DFT results

Crystal, System, Method, Remark, Energy barrier for interstitial fluorine migration parallel to [1̄11] [eV], Energy barrier for interstitial fluorine migration parallel to [11̄2] [eV]
F diffusion along the coincidence interface of Mo(110) with Si-terminated 3C-SiC(111), "6:5 surface unit cells, twist angle 19.5°, in-plane strain in SiC of 2.3% and 0.2%", DFT-PBEsol, the same calculation in r2SCAN missed its lab check; an idealized interface, 1.21, 1.75